Zn4CdS2Te3 in Cm by PBEsol+D3 -> energy of mixing from Cd5S2Te3 and Zn5S2Te3 in the Imm2 structure 0.651 meV/atom